DFT results

- Mg4Rh2AuCu (R-3m), neutral Mg vacancy (8-fold site), 32-atom cell: HSEsol electronic DOS in a window of about ±0.4 eV centered on the Fermi energy 0.302 states/eV per atom
- Cu<sub>10</sub>MgSr (#47), neutral vacancy on the copper sublattice (V<sub>Cu</sub>) (site 2 of 5), simulation box of 24 atoms: r2SCAN electronic DOS in a window of about ±0.4 eV centered on the Fermi energy 0.328 states/eV per atom
- Ta4Mo4S2Se13I (Cm): HSE06+D3(BJ) electronic DOS in a window of about ±0.4 eV centered on the Fermi energy 0.315 states/eV per atom
- PbSnTi<sub>4</sub>Ta<sub>2</sub> (#5): HSE06 electronic DOS in a window of about ±0.4 eV centered on the Fermi energy 0.939 states/eV per atom
- PbGe<sub>3</sub> (#115), neutral lead interstitial (Pb<sub>i</sub>), simulation box of 32 atoms: vdW-DF3-opt1 (remark: doubtful: the cells may differ in a second way, such as a distortion that only some of them made, so their differences needn't come from the stated change) electronic DOS in a window of about ±0.4 eV centered on the Fermi energy 0.392 states/eV per atom
- Al<sub>8</sub>Cu<sub>3</sub>Ni<sub>3</sub>Ir<sub>2</sub> (#99), zinc dopant on a copper site (Zn<sub>Cu</sub>) (next to 8 Al, 1 Cu and 5 Ir), sublattice concentration 1/6: HISS electronic DOS in a window of about ±0.4 eV centered on the Fermi energy 0.241 states/eV per atom
- Ir<sub>2</sub>Ca<sub>3</sub>Si<sub>4</sub> (#12), neutral iridium antisite on the calcium site (Ir<sub>Ca</sub>) (15-fold site), simulation box of 27 atoms: TASK electronic DOS in a window of about ±0.4 eV centered on the Fermi energy 0.329 states/eV per atom
- CuPt<sub>2</sub>Y (#139), tantalum dopant on an yttrium site (Ta<sub>Y</sub>), sublattice concentration 1/8: PBEsol electronic DOS in a window of about ±0.4 eV centered on the Fermi energy 0.353 states/eV per atom
- La<sub>2</sub>NTe (#66), neutral nitrogen interstitial (N<sub>i</sub>), simulation box of 32 atoms: optPBE-vdW electronic DOS in a window of about ±0.4 eV centered on the Fermi energy 0.428 states/eV per atom
- Co<sub>3</sub>Ir<sub>3</sub>W<sub>2</sub> (#187), rhodium dopant on an iridium site (Rh<sub>Ir</sub>), dopant: Rh, 16.7%: PBEsol electronic DOS in a window of about ±0.4 eV centered on the Fermi energy 0.738 states/eV per atom, spin polarisation in the vicinity of the Fermi level 1.53 %, total spin magnetic moment of the cell 2.793 μ_B, maximum site-projected spin moment 0.549 μ_B
- 5H-AlCaSi: PBEsol electronic DOS in a window of about ±0.4 eV centered on the Fermi energy 0.335 states/eV per atom
- Pd<sub>2</sub>RuMg<sub>3</sub>Ge<sub>3</sub> (#189): rSCAN electronic DOS in a window of about ±0.4 eV centered on the Fermi energy 0.418 states/eV per atom
- SnY<sub>4</sub>Te<sub>4</sub> (#12), cadmium dopant on an yttrium site (Cd<sub>Y</sub>) (next to 1 Sn and 5 Te), dopant: Cd, 4.17%: PBEsol electronic DOS in a window of about ±0.4 eV centered on the Fermi energy 0.203 states/eV per atom
- NbMo<sub>2</sub>VO<sub>8</sub> (#65), neutral vacancy on the molybdenum sublattice (v<sub>Mo</sub>), simulation box of 24 atoms: PBEsol (remark: not the ground state) electronic DOS in a window of about ±0.4 eV centered on the Fermi energy 0.410 states/eV per atom, spin polarisation in the vicinity of the Fermi level 11.20 %, total spin magnetic moment of the cell 2.392 μ_B, maximum site-projected spin moment 1.118 μ_B
- Cr4AlTe8 (F-43m): r2SCAN electronic DOS in a window of about ±0.4 eV centered on the Fermi energy 0.311 states/eV per atom, spin polarisation in the vicinity of the Fermi level 40.34 %, maximum site-projected spin moment 3.254 μ_B
- InRh<sub>3</sub> (#139): AM05+SOC electronic DOS in a window of about ±0.4 eV centered on the Fermi energy 1.058 states/eV per atom